gaseous BF(OH)2, name: fluorodihydroxyborane by binary-encounter-Bethe (BEB) theory on G0W0 levels//ωB97X-D3(BJ) (remark: not checked against measurements) => electron-impact total ionization cross section (TICS) at 15 eV 0.165 Å², electron-impact total ionization cross section (TICS) at 20 eV 1.13 Å², electron-impact total ionization cross section (TICS) at 30 eV 3.14 Å², electron-impact total ionization cross section (TICS) at 50 eV 5.27 Å², electron-impact total ionization cross section (TICS) at 70 eV 6.10 Å², electron-impact total ionization cross section (TICS) at 100 eV 6.40 Å²